{"formula": "zinc blende GaP", "case": "P vacancy next to a Cd atom occupying a Ga lattice site, charge +1, spin 1/2, about Cs symmetry, nucleus: Ga with 4 P at 2.36 to 2.39 Å, 3.7 Å from the atom with the most spin, mean of 2 alike", "xc": "r2SCAN on HSE06 geometries", "remark": "this charge is never the stable one; the isotropic part lacks core polarization; in a test radical the isotropic part was over 25% off the all-electron value", "isotropic ⁶⁹Ga hyperfine coupling a [MHz]": 23.1, "axial ⁶⁹Ga hyperfine coupling b (A∥ = a + 2b) [MHz]": 1.90}
{"formula": "Al(CH₃)ClI* → Al(CH₃)Cl* + I* step on the (101) face of Al/Cu-terminated θ-CuAl₂", "xc": "optB88-vdW//rev-vdW-DF2", "remark": "the same calculation in rev-vdW-DF2 missed its lab check", "activation barrier from the adsorbed reactant [eV]": 0.15, "energy of the transition state relative to the gas-phase reactant [eV]": -1.45}
{"formula": "polar orthorhombic (Pca21) ZrO2 with Ge on 6.25% of the cation sites and Sn on 6.25% of the cation sites", "case": "stress-free, one quasi-random Zr28Ge2Sn2O64 cell, single domain, axis 1 the long one and 3 along the polarization as counted from fluorite", "xc": "hybrid DFT (HSE06)", "remark": "not checked against measurements; the polar phase is strongly distorted", "piezoelectric constant e33 [C/m²]": -2.83, "piezoelectric constant e31 [C/m²]": -3.82, "piezoelectric constant e32 [C/m²]": -2.77, "piezoelectric constant e15 [C/m²]": -0.61, "piezoelectric constant e24 [C/m²]": 0.62}
{"formula": "tetragonal SrTiO₃", "case": "Re atom occupying a Ti lattice site, charge +1, spin 1, about C1 symmetry, nucleus: Re with 6 O at 1.91 to 2.00 Å, part of the defect and with the most spin", "xc": "PBEsol on HSE06 geometries", "remark": "some of the distortion may be the host's own", "net spin on the atom (in its Voronoi cell) [electrons]": 0.987}
{"formula": "clean In₀.₅Ga₀.₅As(110) with adsorbed SiH₂I₂", "case": "molecularly adsorbed at 0.69 per nm²", "xc": "r2SCAN+rVV10", "remark": "the alloy is an ordered stand-in; at best metastable, as a reacted form is lower in r2SCAN+rVV10", "net Bader charge on the adsorbate [e]": 0.07, "vacuum level shift on adsorption [eV]": -0.56}
{"formula": "protolysis of Ta(N(CH₃)₂)5 by N₂H₄ in the gas phase, giving Ta(N(CH₃)₂)4(NH₂NH) and HN(CH₃)₂", "xc": "ωB97X-D3(BJ)", "Ta-N distance (reacting bond in the first reactant) [Å]": 2.02, "Ta-N Mayer bond order (reacting bond in the first reactant)": 1.10, "Hirshfeld charge on the Ta in the first reactant [e]": 0.73, "H-N distance (reacting bond in the second reactant) [Å]": 1.02, "H-N Mayer bond order (reacting bond in the second reactant)": 0.99}
{"formula": "wurtzite AlN", "case": "N self-interstitial next to a Zr atom occupying an Al lattice site, charge +1, spin 1/2, about C1 symmetry, nucleus: Al with 4 N at 1.85 to 1.87 Å, 2.7 Å from the atom with the most spin", "xc": "hybrid DFT (HSE06)", "quadrupole coupling eQVzz/h of ²⁷Al [MHz]": 8.67, "field-gradient asymmetry η": 0.50, "net spin on the atom (in its Voronoi cell) [electrons]": 0.026, "net s spin on the atom (in its PAW sphere) [electrons]": 0.007, "net p spin on the atom (in its PAW sphere) [electrons]": 0.015, "net d spin on the atom (in its PAW sphere) [electrons]": 0.007}
{"formula": "amorphous Ga-Zn oxide (Ga:Zn = 1:2)", "case": "Zn atom (bonded to 4 O; 3.67 Å from the defect) at an O vacancy (charge 0; the missing O was bonded to 4 Zn; nearest metals Zn at 1.4 Å, Zn at 1.4 Å, Zn at 1.7 Å, Zn at 3.1 Å and Zn at 3.4 Å)", "xc": "DFT (r2SCAN)", "remark": "such values missed their lab check; a learned potential made the glass", "quadrupole coupling C_Q of ⁶⁷Zn [MHz]": 17.8, "field-gradient asymmetry η": 0.50}
{"formula": "gaseous Mo(iPrCp)", "case": "name: (isopropylcyclopentadienyl)molybdenum", "xc": "B2GP-PLYP-D3(BJ)//ωB97X-D3(BJ)", "remark": "this method's mean absolute error is over its lab check's limit", "adiabatic electron affinity [eV]": 0.95}
{"formula": "Ar at the Cu(111)/β-Si₃N₄(0001) coincidence interface", "case": "on the most open Cu position, 1 solute per 0.50 nm², 9:1 surface-cell ratio, 0° in-plane rotation, Si₃N₄ under -0.3% and -0.3% strain", "xc": "DFT (r2SCAN)", "remark": "not checked against measurements; an idealized interface, with no sites tried inside the Si3N4", "segregation energy from a substitutional site in bulk Cu (negative if bound) [eV]": -2.28}
{"formula": "Ge(C₂H₄O₂)(OH)₄²⁻ ion in water solution", "case": "octahedral, singlet, ligand bound by 2 alcohol O; ligand, in any protonation state: ethylene glycol", "xc": "B3LYP-D4/C-PCM with 12 explicit outer waters", "mean bond length from Ge to the ligand's alcohol O [Å]": 1.926, "mean bond length from Ge to hydroxide [Å]": 1.915, "number of hydrogen bonds donated to the outer waters": 2, "number of hydrogen bonds accepted from the outer waters": 10}
{"formula": "bulk Ge (Fd-3m) containing Cd_Ge defects at a site fraction of 0.781% (3.4×10²⁰ cm⁻³)", "case": "periodic charge-neutral doping, pristine r2SCAN lattice constants, SOC not included, using the L-valley conduction band edge", "xc": "TASK on r2SCAN geometries", "remark": "the same calculation in HSE06 missed its lab check; the band edge that is followed isn't the host's outermost in this method", "calculated change in the band gap on doping (between the host-like band edges) [eV]": -0.178}
{"formula": "α-cristobalite SiO2(101) with 4.9 single silanols per nm²", "case": "band of the Si-O stretch of OH bonded to Si (mixed with the bend of OH bonded to Si; motion of the slab's own bonds; 6 modes per cell) at the reacting site before the step O-H* + SiMe3(NEt2) → O-SiMe2(NEt2)* + CH4, 1.6 nm² cell", "xc": "rev-vdW-DF2", "remark": "such values missed their lab check in r2SCAN+rVV10", "harmonic wavenumber (intensity-weighted mean) [cm-1]": 895}
{"formula": "gas-phase ligand exchange TiHCpCl2 + SiH4 → TiH2CpCl + SiH3Cl", "xc": "PW6B95-D3(BJ)//ωB97X-D3(BJ)", "remark": "not checked against measurements; the saddle lies below the separated products", "activation enthalpy at 298 K (from separated reactants, singlet path) [kJ/mol]": 82.0}
{"formula": "reconstructed clean monoclinic HfO₂(001) after O → 2 F replacement at a density of 0.9 per nm²", "case": "recoil ejection of F from the surface, T = 0 K, cell area A = 1.06 nm², outward recoil ⊥ surface, outermost F bound to 2 substrate Hf atoms", "xc": "r2SCAN molecular dynamics", "remark": "not checked against measurements", "outward kinetic energy left to the F once it has escaped (estimated after a recoil of 10.63 eV) [eV]": 2.49}
{"formula": "MgZnSe2", "sg": "P-4m2", "case": "Au on Zn's site, an ordered alloy", "xc": "G0W0 from r2SCAN + r2SCAN+rVV10 relaxation energies", "remark": "spin-orbit coupling matters here, and is left out; less sure for a partly filled d or f shell; the host's gap may be too narrow; not converged with the cell's size; not checked against measurements", "transition level above valence band (0/-1) [eV]": 1.36}
{"formula": "wurtzite GaN", "case": "interstitial F atom next to a B atom occupying a Ga lattice site, charge 0, spin 1/2, about Cs symmetry, nucleus: Ga with 4 N at 1.90 to 1.96 Å, 4.41 Å from the atom with the most spin, mean of 2 alike", "xc": "hybrid DFT (HSE06)", "remark": "the isotropic part lacks core polarization", "principal ⁶⁹Ga hyperfine value (smallest in size) [MHz]": 18.5, "principal ⁶⁹Ga hyperfine value (middle in size) [MHz]": 18.5, "principal ⁶⁹Ga hyperfine value (largest in size) [MHz]": 28.3}
{"formula": "isolated Hf adatom on Mg(0001)", "xc": "r2SCAN+rVV10", "remark": "this method missed its lab check on barriers; the adatom is partly embedded, or the surface buckles under it", "hopping diffusion barrier in the easiest direction [eV]": 0.066}
{"formula": "adsorbate-free Ge(100) with buckled Ge-Ge dimers in a p(2×2) arrangement", "case": "surface Ge atom (bonded to 3 Ge, and to N of the adsorbate; 0.6 Å below the adsorbate-free surface's top heavy atom) beside the adsorbed product of the step SiH(NMe2)3 → SiH(NMe2)2* + NMe2*, adsorbate coverage of 0.78 per nm²", "xc": "r2SCAN ΔSCF on r2SCAN+rVV10 geometries", "remark": "its lab check passed, but had no case like this; a 3p hole stands in for the 3d one; the product may have lower forms", "core-level Ge 3d5/2 binding energy (from the vacuum level of the adsorbate-free surface, calibrated to one measured line) [eV]": 34.25, "core-level Ge 3d5/2 binding-energy shift (relative to the substrate's own line) [eV]": 0.45, "initial-state part of the Ge 3d5/2 shift (relative to the substrate's own line) [eV]": 0.33, "final-state (screening) part of the Ge 3d5/2 shift (relative to the substrate's own line) [eV]": 0.12}
{"formula": "(2×1) Si(100) with Cl on every dimer atom, one each", "case": "etch step (*Si)2(*SiCl)SiCl + Br(g) → Si-Br-Si, with the radical bridging the two atoms whose bond has parted (Br• breaking the Si-Si dimer bond), 1.18 nm² supercell", "xc": "r2SCAN+rVV10", "remark": "its electronic state is in doubt; other bonds change too", "length of the new Si-Br bond in the product [Å]": 2.38}
{"formula": "insertion reaction ReCl₅ + SiCl₂ → Re(SiCl₃)Cl₄ in the gas phase", "xc": "PW6B95-D3(BJ)//ωB97X-D3(BJ)", "remark": "the same calculation in ωB97M-V missed its lab check on transition metals' reaction enthalpies; strong spin-orbit coupling is left out; an atom bridges the metal and another atom in the product", "reaction enthalpy at 298 K [kJ/mol]": -187.4}
{"formula": "CH₂CH₂I(ad) on an Ir(111) slab preloaded with 3.1 acac ligands per nm²", "case": "1.61 nm² cell, acac: acetylacetonate", "xc": "rev-vdW-DF2", "remark": "the layer rearranges into a higher form than its reference, and a lower one may exist; an adsorbed state may be short-lived; the layer has a lower arrangement that the search missed; the search may have missed a lower arrangement of the layer", "shortest bond from adsorbate C to surface Ir [Å]": 2.14, "longest C-H bond length within the adsorbate [Å]": 1.10, "C-C bond length within the adsorbate [Å]": 1.48, "C-I bond length within the adsorbate [Å]": 2.31}
{"formula": "Al₃Sc", "sg": "Pm-3m", "case": "randomly distributed substitutional S on Al sites, 4% of Al sites, equivalent to 2.9 per 100 total lattice sites", "xc": "LDA on PBEsol geometries", "density of states at the Fermi level [states/(eV atom)]": 0.36}
{"formula": "C", "sg": "Fd-3m", "case": "substitutional W, charge 0, spin 1, about Td symmetry, nucleus: W with 12 C at 1.86 to 2.59 Å, part of the defect and with the most spin", "xc": "hybrid DFT (HSE06)", "remark": "transition-metal guests' couplings missed their lab check; the orbital term is left out, and may be large; the isotropic part lacks core polarization; in a test radical the isotropic part was over 25% off the all-electron value", "axial ¹⁸³W hyperfine coupling b (A∥ = a + 2b) [MHz]": 0.00}